{"formula": "Mg2Ag2Ga3", "sg": "C2/m", "xc": "DFT-r2SCAN", "unscreened plasma energy of free electrons [eV]": 6.64, "least unscreened plasma energy over polarisations [eV]": 6.34, "lowest plasmon [eV]": 12.08, "plasmonic quality −ε1/ε2 at 633 nm": 0.68, "sunlight absorbed by an opaque piece [%]": 26, "daylight through a 10 nm film [%]": 16}
{"formula": "Ba-Pt-In compound BaPtIn2", "sg": "Cmcm", "xc": "DFT-r2SCAN", "states at Fermi level with spin-orbit coupling [per eV per atom]": 0.40}